DFT results

According to PBE0+SOC, LiTlSSe [I212121] has a calculated largest gap near E_F of 2.485 eV and a calculated gap between the highest occupied and lowest unoccupied levels of 2.485 eV.
According to HSE06, sodium on the potassium site in cubic K2LiCrF6 [Fm-3m] (site fraction 1/8) has a calculated largest gap near E_F of 5.814 eV, a calculated gap between the highest occupied and lowest unoccupied levels of 5.814 eV, a total magnetization of the cell of 12 μB and a largest atomic spin magnetic moment of 2.852 μB.
According to HSE06+D3, a sheet of CuB2C8N8 [C2/m] (2 layers) has a magnetic moment per atom of 0.05 μB per atom.
At the HSE06 level, molybdenum on the lead site (3-fold site) in minium (lead tetroxide) (site fraction 1/12) (remark: doubtful: it includes the strain energy of another functional's geometry) shows a ΔE_sub of -3.21 eV.
According to PBEsol, tantalum on the vanadium site in tetragonal Mg2VRh5B2 [P4/mbm] (site fraction 1/4) has a ΔE_sub of -0.23 eV.
At the SG4 level, platinum on the tantalum site in 2Ha-tantalum(IV) selenide (site fraction 1/8) (remark: doubtful: the cells may differ in a second way, such as a distortion that only some of them made, so their differences needn't come from the stated change) shows an electronic density of states near the Fermi level (within about 0.4 eV) of 0.438 states/eV per atom.
At the TM level, rhombohedral Al3InGe4O14 [R-3m] shows an effective mass of electrons of 0.26 m₀.
According to r²SCAN, sulfur on the selenium site (next to 4 Zn) in monoclinic CdZn2Se2Te [Cm] (site fraction 1/12) has a calculated largest gap near E_F of 1.329 eV and a calculated gap between the highest occupied and lowest unoccupied levels of 1.329 eV.